First-principles data

formula; symmetry; case; method; remark; result
hexagonal TaN (tantalum mononitride); P-6m2; freestanding 0.72 nm (0001) film, conduction along [11-20] at 300 K, ordered array of 6.7 oxygen adatoms per nm² on the upper face of 5 atomic layers ending in tantalum on both sides; r²SCAN; "not checked against measurements; a slightly lower magnetic state may exist; for the clean film: magnetic here, unlike the bulk, perhaps spuriously; for the clean film: functionals differ widely on its moments; for the clean film: not relaxed again in its lowest spin state; for the clean film: another spin state competes"; ballistic conductance ratio G/G_clean (same crystallographic direction) 1.26
Ti(OtBu)4 adsorbed on α-cristobalite SiO2(101) with 4.9 single silanols per nm²; -; associative (non-dissociative) adsorption at 0.61 nm⁻²; r2SCAN+rVV10; this method missed its lab check; adsorbate binding energy E_b (more negative = stronger binding) -1.34 eV
bixbyite indium(III) oxide; -; magnesium substituting for indium, 1 × 10²⁰ cm⁻³ defects in the -1 charge state on C2 indium sites, excluding phonon scattering by free carriers; r2SCAN + T-matrix and Boltzmann transport; "this method missed its lab check on dopants that give free carriers; the defect's scattering is probably a little low"; "mean defect scattering rate of 0.5 THz phonons 0.013 ns⁻¹; mean defect scattering rate of 1 THz phonons 0.19 ns⁻¹; mean defect scattering rate of 1.5 THz phonons 0.87 ns⁻¹; mean defect scattering rate of 2 THz phonons 2.7 ns⁻¹; mean defect scattering rate of 3 THz phonons 14 ns⁻¹; mean defect scattering rate of 4 THz phonons 44 ns⁻¹"
wurtzite-type GaN with neodymium substituted on 4.17% of the cation sites; -; zero stress, one Ga46Nd2N48 special quasirandom structure (SQS); r2SCAN+rVV10; -; "ρ 6.211 g/cm^3; effective polar optical phonon frequency in the plane normal to c 539 1/cm; effective frequency of polar phonons polarised along c 513 1/cm"
monoclinic zirconium dioxide; -; copper substituting for zirconium, charge -2, spin 1/2, about C1 symmetry, nucleus: Zr with 7 O at 2.01 to 2.31 Å, 3.6 Å from the atom with the most spin; r2SCAN on HSE06 geometries; -; spin density integrated over the atom's Voronoi cell 0.004 electrons
tetragonal Ta3Be2; P4/mbm; -; r²SCAN; not checked against measurements; "spin-summed Fermi surface area 32.2 Å⁻²; average Fermi velocity 4.42 ×10⁵ m/s; Fermi-level DOS per atom 0.698 states/(eV atom)"
a-InGaZnO (In:Ga:Zn = 4:1:1); -; "Ga atom (bonded to 4 O; 3.59 Å from the defect) at an O vacancy (charge 0; the missing O was bonded to 3 In and 1 Zn; nearest metals In at 1.9 Å, In at 2.0 Å, In at 2.4 Å, Zn at 2.7 Å and Ga at 3.6 Å)"; LAK on r2SCAN geometries; "such values missed their lab check; a learned potential made the glass; it may ionize in a larger cell"; C_Q(⁷¹Ga) -13.1 MHz
a free-standing (110) film of 4 cation layers cut from rutile (P42/mnm) TiO2; -; bare; PBEsol on r2SCAN+rVV10 geometries; "not checked against measurements; these methods wrongly put other TiO2 phases below rutile"; excess energy over the rutile-type (P42/mnm) bulk crystal 156.2 meV per cation
β-silicon nitride; P6_3/m; arsenic substituting for nitrogen, orientation-averaged, defect conc. 1E20/cm3, N site (Wyckoff 6h), net charge +2, interstitial-like As next to the vacated site, excl. carrier scattering of phonons; r2SCAN + T-matrix and Boltzmann transport; "this method missed its lab check on dopants that give free carriers; the defect's scattering is probably a little low; this method makes the pure crystal's conductivity far too high"; added lattice thermal resistivity Δ(1/κ_L) at 300 K 13 m K/kW
Zn at the (10-12)[1-210] symmetric tilt grain boundary in hcp Ru; -; one solute atom per 0.69 nm²; r²SCAN; only its sign was checked against measurements; "Rice-Wang change in work of separation per solute atom, solute at its most stable site on either fracture surface (negative if embrittling) -1.16 eV; solute-induced change in work of separation, with the solute at its most stable site on either fracture surface -0.27 J/m2"
zinc-blende AlP; F-43m; W on Al's site; r²SCAN; -; "net atomic charge of W from Bader analysis, defect charge state +2 1.25 e; net atomic charge of W from Bader analysis, defect charge state +1 1.17 e"
orthorhombic Ru2Si; Pnma; off-stoichiometric, +0.2 at.% Si; RPBE + transition-state theory with r2SCAN vibrations; "the same calculation in r2SCAN missed its lab check on diffusion in compounds; a lower path may exist"; "diffusion activation energy Q of Si in the c direction at 300 °C (net atomic transport, not tracer) 2.16 eV; log₁₀(D_c / cm² s⁻¹) for net Si transport at 100 °C (non-tracer) -34.1; log₁₀(D_c / cm² s⁻¹) for net Si transport at 300 °C (non-tracer) -23.8; log₁₀(D_c / cm² s⁻¹) for net Si transport at 400 °C (non-tracer) -21.0"
TiB2; P6/mmm; O trapped at a vacancy of Ti; RPBE on rescaled r2SCAN geometries; not checked against measurements; "log10 of the vacancy-to-host-atom ratio at which half of the oxygen is trapped at 100 °C -28.9; log10 of the vacancy-to-host-atom ratio at which half of the oxygen is trapped at 400 °C -16.6; log10 of the vacancy-to-host-atom ratio at which half of the oxygen is trapped at 800 °C -10.9"
ScS(g) + e⁻ → Sc(g) + S⁻(g); -; -; CCSD(T)//ωB97X-D3(BJ); not checked against measurements; thermochemical threshold at 0 K 2.77 eV
rock-salt magnesia; -; nitrogen substituting for oxygen, charge state q = 0, spin S = 1/2, defect density 1×10²⁰ cm⁻³, relaxation time approximation at 300 K; PBEsol (partly with r2SCAN force constants) + T-matrix and Boltzmann transport; "the same calculation in r2SCAN missed its lab check; leaves out scattering by the defect's spin or reorientation; the change in the bonds probably reaches beyond the atoms calculated; sensitive to a small gap between the defect's levels"; "50% accumulation frequency of the lattice thermal conductivity 6.3 THz; phonon mean free path at 50% cumulative thermal conductivity 28 nm"
otherwise H-covered Si(111); -; reaction SiH4(g) → SiH3* + H* (dissociative adsorption) at two neighbouring top atoms (bare Si and bare Si), 1.15 nm² cell; r2SCAN+rVV10; -; "transition-state interatomic distance of the Si–Si bond made in the reaction 3.35 angstrom; TS distance between the H and Si atoms that become bonded 1.85 angstrom; TS bond length of the Si–H bond that is cleaved 1.60 angstrom; ν_i(TS), lower bound 63 1/cm"
gaseous POF; -; name: fluorooxophosphorus; binary-encounter-Bethe (BEB) theory on Hartree-Fock orbitals with an ωB97M-V threshold; not checked against measurements; "electron-impact ionization rate constant (Maxwellian EEDF, T_e = 2 eV) 3.4e-17 m³/s; electron-impact ionization rate constant (Maxwellian EEDF, T_e = 3 eV) 4.1e-16 m³/s; electron-impact ionization rate constant (Maxwellian EEDF, T_e = 5 eV) 3.6e-15 m³/s; electron-impact ionization rate constant (Maxwellian EEDF, T_e = 10 eV) 2.4e-14 m³/s"
the gas-phase reaction AsF3 + NH3 → AsF2(NH2) + HF; -; -; CCSD(T)//PBE0-D3(BJ); not checked against measurements; reaction enthalpy at 298 K 37.7 kJ/mol
product complex for the gas-phase ligand-exchange reaction TiCl4 + AlH(CH3)2 → TiHCl3 + Al(CH3)2Cl; -; spin singlet; r2SCAN-D4//ωB97X-D3(BJ); not checked against measurements; relative enthalpy ΔH at 298 K (isolated reactants taken as zero) -69.0 kJ/mol
gas-phase dissociative electron attachment e⁻ + AlMe2(iPr) → AlMe(iPr)⁻ + CH3; -; -; B2GP-PLYP-D3(BJ)//ωB97X-D3(BJ); not checked against measurements; thermochemical threshold at 0 K 2.55 eV
gaseous GeOI2; -; name: diiodooxogermanium; PBE0-D3(BJ)//ωB97X-D3(BJ); -; IE_v 9.74 eV
bare amorphous InGaZnO4; -; "surface Zn atom (bonded to 3 O, and to N of the adsorbate; 1.5 Å below the adsorbate-free surface's top heavy atom) beside intact adsorbed ZrCp(NMe2)3, coverage 0.86 per nm²"; HSE06 ΔSCF on r2SCAN+rVV10 geometries; "its lab check passed, but had no case like this; one small patch, and a learned potential made the glass; its calibration, in a metal, may not carry over; at best metastable, as a reacted form is lower"; zinc 2p3/2 ionisation energy referred to the adsorbate-free surface's vacuum level after calibration against a single measured line 1027.25 eV
SiCl3OC(CH3)(CHC(CH3)(O)) on the Si-terminated NiSi2(111) surface; -; -; optB88-vdW//rev-vdW-DF2; "the same calculation in rev-vdW-DF2 missed its lab check on binding energies; a lower, chelated state may have been missed"; "ΔG_ads (harmonic approximation, 200 °C, 10 Pa) -0.32 eV; ΔG_ads (harmonic approximation, 300 °C, 10 Pa) -0.01 eV; ΔG_ads (harmonic approximation, 400 °C, 10 Pa) 0.30 eV"
fluorine substituting for oxygen in amorphous indium gallium zinc oxide (In:Ga:Zn = 3:1:1); -; parent site O, CN = 3: Zn (1.91 Å), In (2.02 Å), In (2.03 Å); r²SCAN; "a learned potential made the glass; not checked against measurements; one site in one model"; V_O filling energy per ½F2 (charge 0 vacant, +1 occupied, ε_F at the CBM, negative if energy is released) -4.19 eV
isolated neutral P–Cu atom pair; -; lowest state found, a positive value means Cu is the positive end of the dipole; scalar-relativistic r2SCAN; -; "μ(R = 1.1 Å) 0.30 D; μ(R = 1.2 Å) 0.78 D; μ(R = 1.3 Å) 1.20 D; μ(R = 1.4 Å) 1.58 D; μ(R = 1.5 Å) 1.90 D; μ(R = 1.6 Å) 2.15 D"
an O vacancy near the interface of amorphous Al2O3 on amorphous InGa3Zn2O8; -; 0.7 Å into the amorphous Al2O3 from interface 1, total charge 0, reaction: the O vacancy + H2 → 2 H on its cations; HSE; "one path at one site in one model; not checked against measurements"; reverse activation energy 2.13 eV
gas-phase reaction BH2(OSiMe3) → BH + SiMe3(OH); -; -; ωB97M-V//PBE0-D3(BJ); "not checked against measurements; the saddle lies below the separated products"; "H_TS − H_reactants at 298 K, single step 452.5 kJ/mol; Δ‡G (one step, 298 K, 1 bar) 449 kJ/mol; Δ‡G (one step, 500 K, 1 bar) 446 kJ/mol; Δ‡G (one step, 700 K, 1 bar) 443 kJ/mol"
amorphous MoO3 with 4.1 OH per nm² (a model of molybdenum's native oxide); -; "MoO2Cl2 adsorbed on a full inhibitor layer of butanethiol (bound by BuSH + OH* → C4H9S* + H2O; 4.1 per nm²), less one molecule per cell,, 1.46 nm² cell, gas at 10 Pa"; transition-state theory on HSE06-D3(BJ)//r2SCAN+rVV10; "not checked against measurements; one patch of a glass that a learned potential made; with estimated vibrations"; lg θ_eq for molecular adsorption at 400 °C, with no reactions considered -5.8
a-InGaZnO (In:Ga:Zn = 3:1:2); -; "In atom (neighbours O at 2.05, 2.06, 2.09, 2.21 and 2.31 Å; nearest metal Zn at 3.14 Å), quenched structure 5, no defects"; HSE06 ΔSCF on r2SCAN geometries; "not checked against measurements; a learned potential made the glass"; indium 3d core-level binding energy minus its mean value in the film without defects -0.15 eV
gaseous TeCl(OEt); -; name: chloro(ethoxo)tellurium; ωB97M-V without VV10//ωB97X-D3(BJ); not checked against measurements; electronic contribution to the mean static polarizability 12.6 Å3
hexagonal LaCuPb; P6_3/mmc; cell and coordinates from the r²SCAN meta-GGA; LAK; -; average Fermi velocity 5.28 ×10⁵ m/s
Ti(N(CH3)2)Cl adsorbed on Si-terminated C54-TiSi2(111); -; -; rev-vdW-DF2; this method missed its lab check; energy of formation from Ti(s), CH4(g), NH3(g), HCl(g) and H2(g) -1.39 eV